{"formula": "SrS3O10", "sg": "P2_1/c, no. 14", "xc": "r²SCAN", "electron effective mass [m_0]": 0.96}